ordered Hf0.75Zr0.25C (space group Pm-3m), in the Hf3TaC4 lattice | DFT (PBEsol) | Voigt-Reuss-Hill Poisson ratio ν_VRH: 0.218 | polycrystalline longitudinal sound velocity: 6.935 km s⁻¹ | transverse elastic wave velocity in the polycrystal: 4.166 km s⁻¹ | ΘD (elastic): 602.1 K